Computed values

tetragonal Co3Ag (I4/mmm)
functional: MACE-MPA-0 (machine-learned potential)
enthalpy of formation: 0.4 eV/atom

monoclinic Be2CdZnTe4 (Cm)
functional: PBE+D3(BJ)
enthalpy of formation: -0.3 eV/atom

orthorhombic ZrTiSi2 (Pmn21)
functional: DFT-LDA
remark: doubtful: it includes the strain energy of another functional's geometry
enthalpy of formation: -0.9 eV/atom

monoclinic Sc2AlBP4 (Cm)
functional: DFT (PBEsol)
enthalpy of formation: -0.5 eV/atom